DFT results

Si(001)-2×1 with all other surface sites capped by H, band of the symmetric Ge-H stretch of GeH3 bonded to Ge (2 modes per cell) at the reacting site after the step Ge2H6(g) → GeH3* + GeH3* (at the two atoms of one dimer (bare Ge and bare Ge)), cell covering 2.4 square nanometres | PBEsol (remark: the product may have lower forms) | mean length of the stretching bonds 1.536 Å
dried non-crystalline SiO₂ with strained, surface-exposed Si and an areal density of 1.4 free OH per nm², band of the O-H stretch of OH bonded to Si (2 modes per cell), cell covering 1.5 square nanometres | rev-vdW-DF2 (remark: one small patch, and a learned potential made the glass) | mean length of the stretching bonds 0.970 Å